Calculated properties

compound; space group; method; formation energy [eV per atom]
IrAsTe; Pmn2₁; GGA-PBEsol; -0.4
BaZn₃In; I4mm; GGA-PBEsol; -0.2